r2SCAN predicts that BiAsO4 [P21/m] has a net magnetic moment μ of 0.0 μB/atom.

SCAN gives Mn3SbON3 [R3m] a mean atomic volume of 13 Å3/atom.